DFT results

Within ωB97M-V//PBE0-D3(BJ), the gas-phase reaction MoCl4(NCMe)2 + SiH4 → MoHCl3(NCMe)2 + SiH3Cl (NCMe: acetonitrile) (remark: not checked against measurements) is found to have a reaction Gibbs energy, Δ_rG, at T = 298 K and p = 1 bar of 9 kJ/mol, a reaction Gibbs energy, Δ_rG, at T = 500 K and p = 1 bar of 3 kJ/mol and a reaction Gibbs energy, Δ_rG, at T = 700 K and p = 1 bar of -4 kJ/mol.